Simulation summary

Crystal & Symmetry & Theory & Result \\
\hline
CaAcOsO$_6$ & P312 & r²SCAN & site moments (Os) 0.45 μB \\
Nb$_2$CoPd & P4/mmm & r²SCAN & plasma frequency 5.26 eV; rms Fermi velocity 4.80 ×10⁵ m/s; resistivity times mean free path 9.11 ×10⁻¹⁶ Ω m²; lowest plasma frequency 4.58 eV; highest plasma frequency 5.57 eV; resistivity times mean free path along best axis 8.19 ×10⁻¹⁶ Ω m² \\